First-principles data

With HSE06-D3(BJ)//r²SCAN+rVV10 with a CCSD(T) cluster correction, we obtain for the etch step (*Si)3SiI + HI(g) → (*Si)2SiI2 + *SiH (HI breaking the Si-Si back bond) on H-Si(111) surface with each top Si atom singly terminated (1.15 nm² cell) (remark: not checked against measurements) a pre-reaction adsorption energy (negative = favorable) of -0.23 eV and a reaction energy ΔEr (product relative to isolated reactants) of 0.71 eV.
Calculations on one adsorbed Os atom on an Cu(110) substrate with transition-state theory on PBEsol (remark: the same calculation in r2SCAN+rVV10 missed its lab check on barriers; the adatom is metastable, as it's lower once it enters or rearranges the surface; the prefactor is assumed, and may be tenfold off) yield a rate constant kex(25 °C) per path for exchange with a surface atom of 4.7e+08 s⁻¹, a rate constant kex(100 °C) per path for exchange with a surface atom of 3.9e+09 s⁻¹, a rate constant kex(250 °C) per path for exchange with a surface atom of 4.9e+10 s⁻¹ and a rate constant kex(400 °C) per path for exchange with a surface atom of 2.1e+11 s⁻¹.
With r²SCAN+rVV10, we obtain for a top Zr atom (originally bonded to 6 F; already out on the surface, 6.4 Å from its lattice site) carrying 1 THF on surface-fluorinated monoclinic ZrO₂(1̄11) (F coverage: 18.0 atoms/nm²) (in a rebuilt form of the surface, 1.33 nm² cell) (remark: includes a rearrangement of the surface; the surface has many rebuilt forms, and lower ones may exist; the surface is metastable, as it has a lower form) an atomic charge of Zr from Bader analysis of 2.83 e, a Q_Bader(ligands, total) of 0.15 e, an outward displacement Δz of the zirconium atom of -0.39 angstrom, a shortest surface bond of the Zr atom of 2.08 angstrom and a number of surface bonds retained by the Zr atom of 3.
Calculations on an O atom (of a hydroxyl; neighbours Zn at 1.94 Å (which has 4 O), In at 2.07 Å (6 O); H at 1.001 Å; 1.0 Å from the defect) at interstitial H (charge +1; as a hydroxyl; nearest metals Zn at 2.4 Å, Zn at 2.5 Å, In at 2.6 Å, In at 2.9 Å and Zn at 2.9 Å) in amorphous InZnO_x (In/Zn = 1/3) with r²SCAN (remark: such values missed their lab check; a learned potential made the glass; includes a lasting rearrangement of the glass) yield a ¹⁷O NMR quadrupolar coupling parameter C_Q of -4.94 MHz and an electric-field-gradient (EFG) asymmetry η of 0.81.
Calculations on a struck Ga lattice atom in ordered In₀.₅Ga₀.₅As (CuAu-ordered zinc blende structure, bonded to 4 As, 144-atom cell at 0 K, kicked along [0.32 -1 -0.62], 23° from pointing at a bonded neighbour, on a line that passes 1.0 Å from the As atom 2.3 Å ahead, one trajectory after a recoil of 24.8 eV) with r²SCAN molecular dynamics yield a distance between the recoiling atom and its original site 5.4 fs into the recoil of 0.44 angstrom, a distance between the recoiling atom and its original site 8.21 fs into the recoil of 0.67 angstrom, a distance between the recoiling atom and its original site 12.76 fs into the recoil of 1.00 angstrom, a distance between the recoiling atom and its original site 18.35 fs into the recoil of 1.31 angstrom, a distance between the recoiling atom and its original site 27.12 fs into the recoil of 1.67 angstrom and a distance between the recoiling atom and its original site 40 fs into the recoil of 2.18 angstrom.
With rev-vdW-DF2, we obtain for an ordered monolayer of the amine C10H6F17N (R-NH2 → RNH2*, R = 1H,1H,2H,2H-perfluorodecyl) on pristine GaN(101̄0) (3.04 molecules per nm², 1 per cell) (remark: this kind of calculation missed its lab check; such tilts were far too large; protons moved, so the layer isn't quite the equation's product) a tail-group tilt (from surface normal) of 36 degrees.
Calculations on an O atom (bonded to 4 In; 3.26 Å from the defect) at interstitial H (charge +1; as a hydroxyl; nearest metals In at 2.5 Å, In at 2.6 Å, In at 2.6 Å, In at 2.8 Å and In at 3.1 Å) in amorphous In-Ga-Zn-O (In:Ga:Zn = 10:1:1) with r²SCAN (remark: such values missed their lab check; a learned potential made the glass; includes a lasting rearrangement of the glass) yield a ¹⁷O NMR quadrupolar coupling parameter C_Q of 4.13 MHz and an electric-field-gradient (EFG) asymmetry η of 0.21.
Calculations on interstitial C at the 90° Shockley partial in Ge in Fd-3m (Burgers vector 1/6⟨112⟩, line along ⟨110⟩, glide plane (111), core structure: glide set, with the double-period reconstruction, one defect per 16.1 Å of line) with HSE06 on r²SCAN geometries (remark: not checked against measurements; an electronic state is unsure) yield an equilibrium charge state q at the dislocation core for EF = E_VBM + Eg/2 of 0.00 e, a thermodynamically stable defect charge state in bulk, midgap Fermi level of 0.00 e, a charge transition level ε(+1/0) in the bulk, relative to the VBM of 0.32 eV and a charge transition level ε(0/-1) in the bulk, relative to the VBM of 0.70 eV.
With HSE06, we obtain for interstitial H near the interface of SiO2 on relaxed Si0.5Ge0.5(001) (1.0 Å into the amorphous SiO2 from interface 2, bonded to 1 Ge + 1 Si at charge +1, bonded to 1 Si at charge -1) (remark: one site in one model; shallow levels aren't counted) a stable defect charge at EF − EV = 0, with EV that of Si₀.₅Ge₀.₅ of 1 e and an equilibrium charge state with EF at the conduction band edge of Si₀.₅Ge₀.₅ of -1 e.
Calculations on Cl abstraction by adsorbed Al(N(CH₃)₂)2 from CuCl* to form Al(N(CH₃)₂)2Cl* and Cu* over θ phase CuAl₂(101) terminated by Al and Cu with harmonic transition-state theory on RPBE//rev-vdW-DF2 yield a log10 of the forward rate constant in s⁻¹ at 200 °C, per site at unit coverages of 13.0, a log10 of the forward rate constant in s⁻¹ at 300 °C, per site at unit coverages of 13.1, a log10 of the forward rate constant in s⁻¹ at 400 °C, per site at unit coverages of 13.1 and a common logarithm of the rate constant of the back reaction in s⁻¹ per site, at 300 °C and unit coverages of 8.5.
Calculations on a Ga atom (bonded to 4 O; 3.87 Å from the defect) at an O vacancy holding one H (charge -1; as H on metal; the missing O was bonded to 3 Ga; nearest metals Ga at 1.7 Å, Ga at 1.8 Å, Ga at 2.2 Å, Zn at 2.9 Å and Ga at 3.1 Å) in amorphous GaZnO_x (Ga/Zn = 2/1) with r²SCAN (remark: such values missed their lab check; a learned potential made the glass; metals trap two of the electrons) yield a ⁷¹Ga quadrupole coupling C_Q (eQV_zz/h) of 21.4 MHz and an electric-field-gradient (EFG) asymmetry η of 0.60.
Calculations on an O atom (bonded to 2 In, 1 Ga and 1 Zn; to 2 In and 1 Ga without the defect; 2.81 Å from the defect) at an O vacancy with one H 6.8 Å away (charge +1; as H on metal; the missing O was bonded to 2 In, 1 Ga and 1 Zn; the metals nearest to the vacant site are Zn at 1.9 Å, In at 1.9 Å, Ga at 2.3 Å, In at 2.5 Å and In at 3.4 Å) in amorphous In-Ga-Zn-O (In:Ga:Zn = 3:2:1) with r²SCAN (remark: not checked against measurements; a learned potential made the glass; includes a lasting rearrangement of the glass; without the cell's charged background, about 0.2 eV higher per unit of positive charge; with the core hole its sign may differ) yield an initial-state O 1s core-level binding energy shift relative to the O average in the defect-free film of 0.08 eV and an initial-state chemical shift of the O 1s XPS binding energy from the same atom's defect-free value of 0.33 eV.